Computed values

Si–O bond cleavage in Si(OH)2F-OSiH3 (SiO2 cluster model) by HF with HCl in aqueous solution, reactants plus 3 explicit H2O, preformed etchant complex conc. 1 M, associative mechanism by LC-ωPBE-D3(BJ)/SMD//B3LYP-D4 (remark: this method missed its lab check) => overall free-energy barrier ΔG‡ (25 °C, largest climb from the reactants or any earlier minimum) 50.6 kJ mol⁻¹, base-10 logarithm of the per-bond Eyring rate in s⁻¹ at 25 °C and a pre-associated etchant concentration of 1 mol L⁻¹ 3.9
cleavage of the Si–N bond of the silicon nitride cluster model Si(NH2)2F-NHSiH3 by HCl in aqueous solution, with 3 extra waters treated explicitly, 1 mol L⁻¹ preassembled etchant, via an associative path other than the lowest path identified by PBE0-D3(BJ)/SMD//B3LYP-D4 (remark: this method missed its lab check; ωB97M-V's Si-N barriers are far below those from measured etch rates) => overall free-energy barrier ΔG‡ (25 °C, largest climb from the reactants or any earlier minimum) 114.2 kJ mol⁻¹
H3PO4-assisted hydrolysis of the Si–Si bond in the silicon cluster model Si(SiH3)(OH)2-SiH3 in aqueous solution, 3 extra explicit H2O, [etchant] = 1 M, direct route, no adduct by ωB97M-V/SMD//B3LYP-D4 (remark: this method missed its lab check) => overall free-energy barrier ΔG‡ (25 °C, largest climb from the reactants or any earlier minimum) 93.5 kJ mol⁻¹, base-10 logarithm of the per-bond Eyring rate in s⁻¹ at 25 °C and an etchant concentration of 1 mol L⁻¹ -3.6, log10 k_Eyring (second order, per bond, k in L mol⁻¹ s⁻¹, dilute limit, 25 °C) -3.6
the aqueous cleavage of the Si-N bond of Si(OH)3-NHSiH3 (a cluster model of silicon nitride) by water (helped by ethylenediamine), 3 further explicit waters, etchant at 1 mol/L, associative path by LC-ωPBE-D3(BJ)/SMD//B3LYP-D4 (remark: this method missed its lab check; ωB97M-V's Si-N barriers are far below those from measured etch rates) => overall free-energy barrier ΔG‡ (25 °C, largest climb from the reactants or any earlier minimum) 62.8 kJ mol⁻¹, base-10 logarithm of the per-bond Eyring rate in s⁻¹ at 25 °C and an etchant concentration of 1 mol L⁻¹ 1.8
the aqueous cleavage of the Si-Br bond of SiH3-Br by HF2⁻, 3 further explicit waters, etchant at 1 mol/L, an alternative to the lowest path found, associative path by LC-ωPBE-D3(BJ)/SMD//B3LYP-D4 (remark: this method missed its lab check; rough, as a constrained structure stands in for a saddle) => overall free-energy barrier ΔG‡ (25 °C, largest climb from the reactants or any earlier minimum) 32.1 kJ mol⁻¹
cleavage of the Si–N bond of the silicon nitride cluster model SiF3-NHSi(OH)3 by HF in aqueous solution, associative attack at 1 molar etchant, with 3 more water molecules included explicitly by ωB97M-V/C-PCM//B3LYP-D4 (remark: this method missed its lab check; ωB97M-V's Si-N barriers are far below those from measured etch rates) => overall free-energy barrier ΔG‡ (25 °C, largest climb from the reactants or any earlier minimum) 34.5 kJ mol⁻¹, base-10 logarithm of the per-bond Eyring rate in s⁻¹ at 25 °C and an etchant concentration of 1 mol L⁻¹ 6.7
Y-O bond breaking by H2O2(aq), without O-O scission, in Y2O3 modeled as an YCl2(H2O)-OY(OH)2(H2O) cluster, explicit solvation by 3 extra H2O, etchant conc. 1 M, alternate mechanism to the lowest found, via initial addition of the new ligand to the metal by ωB97M-V/SMD//B3LYP-D4 (remark: this method missed its lab check; rough, as a constrained structure stands in for a saddle; the metal has fewer neighbors than in many solids, so may react far more easily than its film; the metal may hold too few waters; ωB97M-V's barriers on metals are below measured ones; forms with a further bridge, which can be much lower, were left out) => overall free-energy barrier ΔG‡ (25 °C, largest climb from the reactants or any earlier minimum) 51.6 kJ mol⁻¹
the aqueous cleavage of the Si-O bond of Si(OH)3-OSi(OH)3 (a cluster model of SiO2) by HF with acetic acid, 3 further explicit waters, etchant at 1 mol/L, its parts already together, a second alternative to the lowest path found, associative path by ωB97M-V/SMD//B3LYP-D4 (remark: this method missed its lab check) => overall free-energy barrier ΔG‡ (25 °C, largest climb from the reactants or any earlier minimum) 57.6 kJ mol⁻¹
oxidation of the Si–H bond in the silicon cluster model SiH(SiH3)2–H by ClO⁻ in aqueous solution, explicit solvation by 3 extra waters, 1 molar etchant, oxidation in more than one elementary step by r2SCAN-D4/SMD//B3LYP-D4 (remark: this method missed its lab check) => overall free-energy barrier ΔG‡ (25 °C, largest climb from the reactants or any earlier minimum) 51.4 kJ mol⁻¹, base-10 logarithm of the per-bond Eyring rate in s⁻¹ at 25 °C and an etchant concentration of 1 mol L⁻¹ 3.8
the aqueous cleavage of the Si-Si bond of SiH(SiH3)F-SiH3 (a cluster model of silicon) by OH⁻, 3 further explicit waters, etchant at 1 mol/L, associative path by PBE0-D3(BJ)/SMD//B3LYP-D4 (remark: this method missed its lab check; rough, as its top isn't a saddle) => overall free-energy barrier ΔG‡ (25 °C, largest climb from the reactants or any earlier minimum) 38.4 kJ mol⁻¹, base-10 logarithm of the per-bond Eyring rate in s⁻¹ at 25 °C and an etchant concentration of 1 mol L⁻¹ 6.1
aqueous cleavage of the Si-O bond of Si(OH)3-OCH3 (a cluster model of deposited SiO2) by HF2⁻, associative attack at 1 molar etchant, with 3 more water molecules included explicitly by r2SCAN-D4/SMD//B3LYP-D4 (remark: this method missed its lab check) => overall free-energy barrier ΔG‡ (25 °C, largest climb from the reactants or any earlier minimum) 40.7 kJ mol⁻¹, base-10 logarithm of the per-bond Eyring rate in s⁻¹ at 25 °C and an etchant concentration of 1 mol L⁻¹ 5.7
wet-etch step in which the Ge-O bond of the SiGe oxide model Ge(OH)3-OSiH3 is acid-hydrolyzed with aqueous H3O⁺, associative attack at 1 molar etchant, with 3 more water molecules included explicitly by ωB97M-V/SMD//B3LYP-D4 (remark: this method missed its lab check; probably too high, as the hydronium must stay beside the bond) => overall free-energy barrier ΔG‡ (25 °C, largest climb from the reactants or any earlier minimum) 59.4 kJ mol⁻¹, base-10 logarithm of the per-bond Eyring rate in s⁻¹ at 25 °C and an etchant concentration of 1 mol L⁻¹ 2.4, log10 k_Eyring (second order, per bond, k in L mol⁻¹ s⁻¹, dilute limit, 25 °C) 2.4
the aqueous cleavage of the Si-O bond of Si(OSiH3)3-OH (a cluster model of SiO2) by F⁻ with NH4⁺, 3 further explicit waters, etchant at 1 mol/L, its parts already together, associative path by PBE0-D3(BJ)/SMD//B3LYP-D4 (remark: this method missed its lab check) => overall free-energy barrier ΔG‡ (25 °C, largest climb from the reactants or any earlier minimum) 72.3 kJ mol⁻¹, base-10 logarithm of the per-bond Eyring rate in s⁻¹ at 25 °C and a pre-associated etchant concentration of 1 mol L⁻¹ 0.1
Si(NH2)3–NHSi(CH3)3 + H2O (aqueous Si–N cleavage assisted by H3PO4, SiCN cluster model), 3 additional explicit water molecules, 1 M etchant, associative pathway, not the lowest path found by ωB97M-V/SMD//B3LYP-D4 (remark: this method missed its lab check; ωB97M-V's Si-N barriers are far below those from measured etch rates) => overall free-energy barrier ΔG‡ (25 °C, largest climb from the reactants or any earlier minimum) 91.9 kJ mol⁻¹
aqueous cleavage of the B-O bond of B(OH)2-OPO(OH)2 (a cluster model of borophosphosilicate glass) by HF with H3O⁺, with 3 extra waters treated explicitly, 1 mol L⁻¹ preassembled etchant, via an associative path other than the lowest path identified by PBE0-D3(BJ)/SMD//B3LYP-D4 (remark: this method missed its lab check) => overall free-energy barrier ΔG‡ (25 °C, largest climb from the reactants or any earlier minimum) 37.7 kJ mol⁻¹
Ge wet-etch step modeled by Ge-Ge cleavage of the GeH(GeH3)F-GeH3 cluster with HF in water, 3 extra explicit H2O, [etchant] = 1 M, direct, adduct-free alternative to the lowest pathway found by LC-ωPBE-D3(BJ)/SMD//B3LYP-D4 (remark: this method missed its lab check; ωB97M-V's barriers for Ge and SiGe are far above those from measured etch rates) => overall free-energy barrier ΔG‡ (25 °C, largest climb from the reactants or any earlier minimum) 159.9 kJ mol⁻¹
aqueous SiH2(OH)-Ge(GeH3)3 + OH⁻ reaction (Si–Ge cleavage, SiGe cluster model), associative attack at 1 molar etchant, with 3 more water molecules included explicitly by ωB97M-V/SMD//B3LYP-D4 (remark: this method missed its lab check; ωB97M-V's barriers for Ge and SiGe are far above those from measured etch rates) => overall free-energy barrier ΔG‡ (25 °C, largest climb from the reactants or any earlier minimum) 53.2 kJ mol⁻¹, base-10 logarithm of the per-bond Eyring rate in s⁻¹ at 25 °C and an etchant concentration of 1 mol L⁻¹ 3.5, log10 k_Eyring (second order, per bond, k in L mol⁻¹ s⁻¹, dilute limit, 25 °C) 5.6
Si–Si oxidation by HO2⁻(aq) in silicon modeled as the Si(OH)3-SiH3 cluster, explicit solvation by 4 extra waters, 1 molar etchant, oxidation in more than one elementary step by ωB97M-V/SMD//B3LYP-D4 (remark: this method missed its lab check) => overall free-energy barrier ΔG‡ (25 °C, largest climb from the reactants or any earlier minimum) 42.0 kJ mol⁻¹, base-10 logarithm of the per-bond Eyring rate in s⁻¹ at 25 °C and an etchant concentration of 1 mol L⁻¹ 5.4, log10 k_Eyring (second order, per bond, k in L mol⁻¹ s⁻¹, dilute limit, 25 °C) 8.2
Ta–O bond cleavage in TaO(OH)2-OTaO(OH)2 (Ta2O5 cluster model) by HO2⁻ in aqueous solution with the anion's O–O bond left intact, 3 added explicit waters, c(etchant) = 1 mol/L, via initial addition of the new group to the metal by ωB97M-V/C-PCM//B3LYP-D4 (remark: this method missed its lab check; rough, as its top isn't a saddle; the metal has fewer neighbors than in many solids, so may react far more easily than its film; the metal may hold too few waters; ωB97M-V's barriers on metals are below measured ones; forms with a further bridge, which can be much lower, were left out) => maximum Gibbs energy rise from the reactants or any on- or off-path minimum to a later transition state at 25 °C 70.5 kJ mol⁻¹, base-10 logarithm of the per-bond Eyring rate in s⁻¹ at 25 °C and an etchant concentration of 1 mol L⁻¹ 0.4
hydrolytic cleavage of the Si–N bond of Si(OH)2-NH in the cyclic silicon nitride cluster Si(OH)2NH(SiH2NH) by aqueous acid (H3O⁺), 3 additional explicit water molecules, 1 M etchant, associative pathway, not the lowest path found by PBE0-D3(BJ)/SMD//B3LYP-D4 (remark: this method missed its lab check; the vibrations don't confirm a saddle; ωB97M-V's Si-N barriers are far below those from measured etch rates) => overall free-energy barrier ΔG‡ (25 °C, largest climb from the reactants or any earlier minimum) 14.3 kJ mol⁻¹
aqueous-phase oxidation of InCl2(H2O)-SbH2 (a model cluster for InSb) with H2O2 at the In-Sb bond, explicit solvation by 3 extra waters, 1 molar etchant, oxidation in more than one elementary step by LC-ωPBE-D3(BJ)/SMD//B3LYP-D4 (remark: this method missed its lab check; B3LYP-D4 and ωB97M-V disagree, so the saddle may be misplaced; the metal has fewer neighbors than in many solids, so may react far more easily than its film; the metal may hold too few waters; ωB97M-V's barriers on metals are below measured ones) => overall free-energy barrier ΔG‡ (25 °C, largest climb from the reactants or any earlier minimum) 137.4 kJ mol⁻¹, base-10 logarithm of the per-bond Eyring rate in s⁻¹ at 25 °C and an etchant concentration of 1 mol L⁻¹ -11.3
aqueous cleavage of the Zn-O bond of Zn(OH)(H2O)2-OZn(OH)(H2O)2 (a cluster model of an oxide of In, Ga, Zn or Sn, such as IGZO or ITO) by H2O2 (keeping its O-O bond), 3 added explicit waters, c(etchant) = 1 mol/L, via initial addition of the new group to the metal by ωB97M-V/SMD//B3LYP-D4 (remark: this method missed its lab check; the metal has fewer neighbors than in many solids, so may react far more easily than its film; the metal may hold too few waters; ωB97M-V's barriers on metals are below measured ones; forms with a further bridge, which can be much lower, were left out) => overall free-energy barrier ΔG‡ (25 °C, largest climb from the reactants or any earlier minimum) 28.2 kJ mol⁻¹, base-10 logarithm of the per-bond Eyring rate in s⁻¹ at 25 °C and an etchant concentration of 1 mol L⁻¹ 7.8
aqueous cleavage of the Si-H bond of Si(AsH2)(SiH3)(OH)-H (a cluster model of silicon with arsenic) by water, neat H₂O, 3 added explicit H₂O, associative route other than the lowest-lying one located by ωB97M-V/SMD//B3LYP-D4 (remark: this method missed its lab check) => overall free-energy barrier ΔG‡ (25 °C, largest climb from the reactants or any earlier minimum) 110.4 kJ mol⁻¹
the aqueous cleavage of the Si-Si bond of SiH2(OH)-SiH2SiH3 (a cluster model of silicon) by HF, 3 further explicit waters, etchant at 1 mol/L, associative path by DLPNO-CCSD(T)/CBS//B3LYP-D4 plus ωB97M-V/SMD solvation (remark: this method missed its lab check) => overall free-energy barrier ΔG‡ (25 °C, largest climb from the reactants or any earlier minimum) 86.7 kJ mol⁻¹, base-10 logarithm of the per-bond Eyring rate in s⁻¹ at 25 °C and an etchant concentration of 1 mol L⁻¹ -2.4
aqueous SiF3-OSi(OSiH3)3 + F⁻ reaction (Si–O cleavage, SiO2 cluster model), +3 explicit H2O, 1 M etchant, associative route, 2nd alternative to the lowest route found by PBE0-D3(BJ)/SMD//B3LYP-D4 (remark: this method missed its lab check; rough, as a constrained structure stands in for a saddle) => overall free-energy barrier ΔG‡ (25 °C, largest climb from the reactants or any earlier minimum) 47.7 kJ mol⁻¹
Si-O bond breaking (Ga silicate cluster: Si(OH)3-OGa(OH)2(H2O), etchant: HF + H3O⁺, solvent: water), reactants plus 3 explicit H2O, preformed etchant complex conc. 1 M, associative mechanism by PBE0-D3(BJ)/SMD//B3LYP-D4 (remark: this method missed its lab check; the metal has fewer neighbors than in many solids, so may react far more easily than its film; the metal may hold too few waters; forms with a further bridge, which can be much lower, were left out) => overall free-energy barrier ΔG‡ (25 °C, largest climb from the reactants or any earlier minimum) 58.8 kJ mol⁻¹, base-10 logarithm of the per-bond Eyring rate in s⁻¹ at 25 °C and a pre-associated etchant concentration of 1 mol L⁻¹ 2.5
aqueous Si–N bond cleavage by H3PO4 at a Si(OH)-NH corner site of the Si4(NH)6 cage model of silicon nitride (other corners H-terminated), 3 extra explicit H2O, [etchant] = 1 M, direct, adduct-free alternative to the lowest pathway found by PBE0-D3(BJ)/SMD//B3LYP-D4 (remark: this method missed its lab check; ωB97M-V's Si-N barriers are far below those from measured etch rates) => overall free-energy barrier ΔG‡ (25 °C, largest climb from the reactants or any earlier minimum) 30.5 kJ mol⁻¹
cleavage of the Si–N bond of the silicon nitride cluster model Si(NHSiH3)2F-NHSiH3 by HF in aqueous solution, associative attack at 1 molar etchant, with 3 more water molecules included explicitly by DLPNO-CCSD(T)/CBS//B3LYP-D4 plus ωB97M-V/SMD solvation (remark: this method missed its lab check; ωB97M-V's Si-N barriers are far below those from measured etch rates) => overall free-energy barrier ΔG‡ (25 °C, largest climb from the reactants or any earlier minimum) 57.2 kJ mol⁻¹, base-10 logarithm of the per-bond Eyring rate in s⁻¹ at 25 °C and an etchant concentration of 1 mol L⁻¹ 2.8
H3O⁺-mediated Si–N hydrolysis in the SiN_x cluster model Si(NHSiH3)F2-NHSiH3 in aqueous acid, associative attack at 1 molar etchant, with 3 more water molecules included explicitly by LC-ωPBE-D3(BJ)/SMD//B3LYP-D4 (remark: this method missed its lab check; ωB97M-V's Si-N barriers are far below those from measured etch rates) => overall free-energy barrier ΔG‡ (25 °C, largest climb from the reactants or any earlier minimum) 62.2 kJ mol⁻¹, base-10 logarithm of the per-bond Eyring rate in s⁻¹ at 25 °C and an etchant concentration of 1 mol L⁻¹ 1.9
aqueous Ga(OH)2(H2O)-NHGa(OH)2(H2O) + H2PO4⁻ reaction (Ga–N cleavage, GaN cluster model), 3 added explicit waters, c(etchant) = 1 mol/L, via initial addition of the new group to the metal by ωB97M-V/SMD//B3LYP-D4 (remark: this method missed its lab check; the metal has fewer neighbors than in many solids, so may react far more easily than its film; the metal may hold too few waters; ωB97M-V's barriers on metals are below measured ones; forms with a further bridge, which can be much lower, were left out) => overall free-energy barrier ΔG‡ (25 °C, largest climb from the reactants or any earlier minimum) 56.9 kJ mol⁻¹, base-10 logarithm of the per-bond Eyring rate in s⁻¹ at 25 °C and an etchant concentration of 1 mol L⁻¹ 2.8
the aqueous oxidation of the Si-Ge bond of SiH(OH)2-GeH3 (a cluster model of SiGe) by H2O2, 3 further explicit waters, etchant at 1 mol/L, multistep oxidation by PBE0-D3(BJ)/SMD//B3LYP-D4 (remark: this method missed its lab check; ωB97M-V's barriers for Ge and SiGe are far above those from measured etch rates) => overall free-energy barrier ΔG‡ (25 °C, largest climb from the reactants or any earlier minimum) 75.8 kJ mol⁻¹, base-10 logarithm of the per-bond Eyring rate in s⁻¹ at 25 °C and an etchant concentration of 1 mol L⁻¹ -0.5
the aqueous cleavage of the Si-O bond of Si(C2H5)(OH)2-OSiH3 (a cluster model of a low-k film or a silane's monolayer) by HF, 3 further explicit waters, etchant at 1 mol/L, associative path by ωB97M-V/SMD//B3LYP-D4 (remark: this method missed its lab check) => overall free-energy barrier ΔG‡ (25 °C, largest climb from the reactants or any earlier minimum) 70.1 kJ mol⁻¹, base-10 logarithm of the per-bond Eyring rate in s⁻¹ at 25 °C and an etchant concentration of 1 mol L⁻¹ 0.5, log10 k_Eyring (second order, per bond, k in L mol⁻¹ s⁻¹, dilute limit, 25 °C) 0.5